Computed values

DFT-PBEsol gives the band of the scissor of NH2 bonded to Al (mixed with the scissor of NH2 bonded to Hf; 4 modes per cell) at the reacting site before the step N-H* + N-Hf(NH2)3* → (N)2Hf(NH2)2* + NH3 (earlier: HfCl4 binds at N-H and loses Cl as HCl, then NH3 replaces the grafted group's Cl with NH2, releasing HCl (three times)) on saturated AlN(101̄0) with one Al–NH₂ bond per topmost Al and one N–H bond per topmost N (0.9 nm² surface cell) (remark: not checked against measurements; another conformer than in r2SCAN+rVV10; rough, from few k-points) an infrared intensity (per cell, summed over both in-plane directions) of 73 km/mol.
r²SCAN+rVV10 predicts that the reaction Al* + 3 F* + SiH4(g) → Al vacancy + AlHF2(g) + SiH3F(g) at a top Al atom (originally bonded to 6 F) on α-AlF3(01-12) at its sixfold site (1.92 nm² cell) (remark: this method missed its lab check on which materials etch) has an overall reaction energy per atom removed of 6.23 eV.
G0W0@ωB97X-D3(BJ)//ωB97X-D3(BJ) gives gaseous TaCl3(OiPr)2 (name: trichlorodiisopropoxotantalum) (remark: not checked against measurements) a binding energy of occupied level 19 (counted from the highest, with levels of like energy grouped) of 16.1 eV, a binding energy of occupied level 20 (counted from the highest, with levels of like energy grouped) of 17.2 eV, a binding energy of occupied level 21 (counted from the highest, with levels of like energy grouped) of 20.0 eV, a binding energy of occupied level 22 (counted from the highest, with levels of like energy grouped) of 23.0 eV, a binding energy of occupied level 23 (counted from the highest, with levels of like energy grouped) of 23.7 eV and a binding energy of occupied level 24 (counted from the highest, with levels of like energy grouped) of 24.3 eV.
HSE06 on r²SCAN geometries gives an O atom (bonded to 2 Ga; to 3 Ga without the defect; 1.52 Å from the defect) at interstitial H (charge +1; as a hydroxyl; nearest metals Ga at 2.3 Å, Ga at 2.3 Å, Ga at 2.5 Å, Ga at 2.5 Å and Ga at 3.1 Å) in amorphous Ga₂O₃ (remark: such values missed their lab check; a learned potential made the glass) a quadrupole coupling C_Q of ¹⁷O of -5.54 MHz.
dielectric-dependent r²SCAN hybrid on r²SCAN geometries gives substitutional Nb on the Si site at the C core of the basal 90° Shockley partial dislocation in hexagonal SiC (P6₃mc) (4H polytype, Burgers vector 1/3⟨1-100⟩, line along ⟨11-20⟩, glide plane (0001), core structure: glide set, with the single-period reconstruction, one defect per 12.3 Å of line) (remark: the same calculation in r2SCAN missed its lab check in Si) a binding energy to the dislocation (positive if they attract, Fermi level at mid-gap, charge 0 at the core and +1 in the bulk) of 1.74 eV.
RPBE//rev-vdW-DF2 gives CHC(O)CCHCO adsorbed on the Ir (100) facet (remark: the same calculation in rev-vdW-DF2 missed its lab check) a formation energy (against CH4(g), H2O(g) and H2(g)) of 7.25 eV.
LDA on r²SCAN+rVV10 geometries gives a free-standing (110) film of 6 cation layers cut from rutile (P42/mnm) TiO2 (2×1 cell, bare, doped with 1 Al for Ti and 1 interstitial H per 38 Å² cell, dopants in the outermost cation layer) (remark: not checked against measurements) a solution energy (taking up corundum and H2O and giving off rutile TiO2) of -0.227 eV per Al and a change on doping in the vacuum-level step (face near the dopants minus far face) of -0.87 eV.
rev-vdW-DF2 gives the surface reaction AlBr₂I* → AlBr₂* + I* on aluminum-terminated D023-ZrAl₃(110) (remark: this method missed its lab check; the saddle is mainly another motion than the bond's breaking) an activation barrier from the adsorbed reactant of 0.04 eV and an energy of the transition state relative to the gas-phase reactant of -2.45 eV.
HSE06 ΔSCF on r²SCAN+rVV10 geometries gives an O atom (in a molecule with no bond to the surface; bonded to C; one of 6 alike) of intact adsorbed dicobalt hexacarbonyl tert-butylacetylene on (101) face of alpha-cristobalite SiO₂ carrying 4.9 hydroxyls per square nanometre as single silanols (coverage 0.61 × 10¹⁴ cm⁻²) (remark: its lab check passed, but had no case like this) a core-level O 1s binding energy (from the vacuum level of the adsorbate-free surface, calibrated to one measured line) of 539.12 eV and a core-level O 1s binding-energy shift (relative to the substrate's own line) of 1.17 eV.
DFT-HSE06 gives diffusion of interstitial copper in α-quartz GeO₂ (path: the lowest for long-range travel along one line, charge +2) (remark: a rival form or path lies close; not checked against measurements) a migration volume (positive if pressure raises the barrier) of 2.8 Å³.
r²SCAN+rVV10 gives a shorted capacitor of polar (Pca21) Hf0.5Zr0.5O2 (111) between Rh(111) electrodes (6 cation planes thick, ordered alloy, fcc Rh strained to fit the film, abrupt single-domain model, polarization counted from cubic fluorite, with 1/2 O added and 1/2 H added for each outermost cation at its top interface, polarized toward the top interface, at the interface that the polarization points away from) (remark: not checked against measurements) an areal density of contacts from the film's Hf to the electrode's Rh of 15.5 per nm², a shortest length of contacts from the film's Hf to the electrode's Rh of 2.95 Å and a mean length of contacts from the film's Hf to the electrode's Rh of 3.39 Å.
r²SCAN+rVV10 predicts that t-phase ZrO₂ (P42/nmc) anion-doped with Se on 3.12% of the anion sublattice (unstrained Zr₃₂O₆₂Se₂ supercell) (remark: the tetragonal cell is distorted, and is tetragonal only on average; the cell is held, and may deform if free) has a mean Born effective charge of Zr of 5.38 e, a mean Born effective charge of O of -2.72 e and a mean Born effective charge of Se of -1.64 e.
collision-limit rate theory on ωB97M-V//ωB97X-D3(BJ) predicts that the protolytic elimination of HCl from ScCl₃ + PH₃ to form Sc(PH₂)Cl₂ in the gas phase (remark: this method missed its lab check on rates; no saddle was found, and the real rate may be far lower) has a log10 of an upper bound on the rate constant in cm³ molecule⁻¹ s⁻¹ (100 °C, high-pressure limit) of -30.3, a log10 of an upper bound on the rate constant in cm³ molecule⁻¹ s⁻¹ (200 °C, high-pressure limit) of -25.6, a log10 of an upper bound on the rate constant in cm³ molecule⁻¹ s⁻¹ (300 °C, high-pressure limit) of -22.5 and a log10 of an upper bound on the rate constant in cm³ molecule⁻¹ s⁻¹ (400 °C, high-pressure limit) of -20.3.
PBEsol on HSE06 geometries predicts that silicon incorporated on the aluminum sublattice paired with silicon incorporated on the aluminum sublattice in α-Al₂O₃ (R3̄c) (charge -1, spin 1/2, about C3 symmetry, nucleus: Al with 6 O at 1.89 to 1.97 Å, 2.85 Å from the atom with the most spin) (remark: this charge is never the stable one; the isotropic part lacks core polarization) has an isotropic ²⁷Al hyperfine coupling a of 9.41 MHz and an axial ²⁷Al hyperfine coupling b (A∥ = a + 2b) of 4.08 MHz.
RPBE//rev-vdW-DF2 predicts that the reaction C2H6* → 2 CH3* on Al/Cu-terminated θ-CuAl2(101) (remark: not checked against measurements) has a reaction energy (each species adsorbed separately) of 0.23 eV.
r²SCAN+rVV10 predicts that the band of the Ge-H stretch of GeH bonded to Ge and two Si (one mode per cell) at the reacting site before the step O-H* + Hf(NMe2)4 → O-Hf(NMe2)3* + HNMe2 on Si0.5Ge0.5(100), with OH on each dimer's Si and H on its Ge, on alternate sides of the row (1.2 nm² cell) (remark: one random arrangement of the alloy) has a mean length of the stretching bonds of 1.545 Å and a Cartesian force constant between the bond's two atoms (along the bond) of 14.6 eV/Å².
r²SCAN+rVV10 predicts that a germanium dangling bond back-bonded to three germanium atoms near the interface of GeO₂ with Ge(001) (0.9 Å into the Ge from interface 1, total charge 0, reaction: Ge-F + H2O → Ge-OH + HF) (remark: one path at one site in one model; not checked against measurements) has a reaction energy (final less initial state) of 0.24 eV.
r²SCAN+rVV10 predicts that Si(CH3)3Cl(ads) on clean Ag(111) (intact molecule, surface coverage 0.87 nm^-2) (remark: this method missed its lab check) has an adsorption energy (negative if bound) of -0.54 eV.
PBE0-D3(BJ)//ωB97X-D3(BJ) predicts that the gas-phase dissociative ionization e⁻ + V(O)Et3 → VEt3⁺ (rearranged) + O + 2 e⁻ (remark: not checked against measurements) has a thermochemical threshold energy at 0 K of 12.48 eV.
DFT-HSE06 gives Ag on Mg's site in MgO (Fm-3m) (net spin 1 μB at charge +2 and 2 μB at charge +1) (remark: the carrier changes its orbital on the way; such barriers missed their lab check, and real ones can be far lower) a classical capture barrier from the configuration-coordinate curves (hole capture at charge +1) of 0.14 eV and a Marcus capture barrier (hole capture at charge +1) of 0.15 eV.
r²SCAN+rVV10 predicts that the etch step (*Ge)GeH2Cl + HF(g) + H2O(g) → *GeH + GeH2ClF(g) + H2O(g) (HF breaking the last Ge-Ge back bond, with H2O as the proton's relay) on Ge(111) with a monolayer of H (one on each outermost Ge atom) (cell area 1.25 nm²) (remark: its k-points omit Γ, so the gap may be too wide) has a highest occupied level of the slab (before the step, relative to vacuum) of -4.93 eV, a lowest unoccupied level of the slab (before the step, relative to vacuum) of -3.44 eV, a highest occupied level of the slab (after the step, with any gaseous product gone, relative to vacuum) of -4.69 eV and a lowest unoccupied level of the slab (after the step, with any gaseous product gone, relative to vacuum) of -3.20 eV.
r²SCAN molecular dynamics predicts that the recoil ejection of TiH from the surface of clean TiN(100) surface after addition of 5.6 H/nm² (9.044 eV recoil along the outward surface normal applied to TiH as a unit, bridging ligands included, 4 Ti-N and 3 H-Ti surface bonds, Ti 2.37 Å beneath the topmost atom, 0.71 nm² supercell, T = 0 K, single MD trajectory) has a kinetic energy of the TiH along the normal (at 8.8 fs) of 7.60 eV, a kinetic energy of the TiH along the normal (at 19.3 fs) of 6.23 eV, a kinetic energy of the TiH along the normal (at 29.8 fs) of 4.92 eV, a kinetic energy of the TiH along the normal (at 41.78 fs) of 2.99 eV, a kinetic energy of the TiH along the normal (at 57.89 fs) of 2.07 eV and a kinetic energy of the TiH along the normal (at 77.25 fs) of 1.38 eV.
DD-r²SCAN predicts that Mg on Zr's site in monoclinic ZrO2 (P21/c) (net spin 0 μB at charge 0 and 1 μB at charge -1) (remark: one charge is never the lowest (negative U); such values missed their lab check) has a relaxation energy (charge -1, from the geometry of charge 0) of 4.05 eV.
r²SCAN+rVV10 gives a W atom (in C4O4W; bonded to 4 C, and to 4 Al of the surface) of the adsorbed product of the step W(CO)5* → W(CO)4* + CO* (earlier: W(CO)6 dissociates at its bond to CO) on bare Al(111) slab (coverage 0.91 × 10¹⁴ cm⁻²) (remark: the product may have lower forms) a shortest bond length W-C of 1.98 Å, a longest bond length W-C of 2.02 Å, a shortest bond length W-Al (to the surface) of 2.67 Å, a longest bond length W-Al (to the surface) of 3.13 Å and a height above the adsorbate-free surface's top heavy atom of 2.1 Å.